When rhombohedral Sc2TiB4N [R3m, No. 160] is calculated with r2SCAN, the r2SCAN electron-phonon resistivity at 300 K in the lowest-resistivity direction, including any SOC correction is 13.49 micro-ohm cm.
When orthorhombic CaPtGa [Pnma, No. 62] is calculated with Meep, on r²SCAN, the ER of the wire-grid polarizer (WGP) at 365 nm is 23.1 dB and the optical transmission through the wire-grid polarizer (WGP) at 365 nm is 65 %.
We ran HSE06, on the structure from r²SCAN+rVV10, of the electrons alone, at long wavelengths on hexagonal ordered Sn0.5Si0.5 [P63mc, No. 186] and found that its HSE06 birefringence is 0.119 and its n (HSE06) is 3.608.
We ran LDA on orthorhombic Ti8NbSi2 [Pbam, No. 55] and found that its shear modulus μ is 54 GPa and its Young modulus is 144 GPa.
We ran an independent-particle absorption spectrum (r²SCAN, shifted to HSE06's gap) on tetragonal GaN3 [I4/mcm, No. 140] and found that its calculated absorption onset offset E_onset − Eg is 0.72 eV, its birefringence at 589 nm is 0.091 and its real refractive index (589 nm) is 2.75.
When rhombohedral Ca3La7Ce3N13 [R3, No. 146] (temperature: 600, bands: hse06, carriers: electrons, doping: 19) is calculated with phonons at Γ and the response to a field (r²SCAN), the εs (AMSET input) is 116.4 and the effective polar phonon energy is 59 meV.
When tetragonal PtVO4 [P-421m, No. 113] is calculated with r²SCAN+U, the site magnetic moment (max.) is 0.87 Bohr magnetons, the saturation magnetization is 0.00 T and the energy of the lowest non-ferromagnetic order relative to the ferromagnetic state is -5 meV per magnetic atom.
When tetragonal Cu2FeSiSe4 [I-42m, No. 121] is calculated with r2SCAN, the enthalpy of formation is -0.38 eV/atom.
When hexagonal Nb3AlC2 [P63/mmc, No. 194] is calculated with r2SCAN, the shear modulus μ is 149 GPa and the Young modulus is 362 GPa.
When hexagonal ScWN2 [P63/mmc, No. 194] is calculated with r2SCAN, the shear modulus μ is 129 GPa and the Young modulus is 338 GPa.
When the orthorhombic PmCu2BS4(010) surface [Ama2, No. 40] is calculated with r2SCAN, the E_surf is 0.49 J/m^2.
When Sr2SiB2O7 [P-421m] is calculated with r2SCAN, the ε(0) is 9.6.